Simulation summary

Formula & Symmetry & System & Functional & Remark & Formation energy E_f [eV] \\
\hline
Hg2Zn5Te7 & I-4m2 & neutral Te interstitial, 28-atom cell, from the pure elements & vdW-DF3-opt2 & doubtful: it includes the strain energy of another functional's geometry & 1.27 \\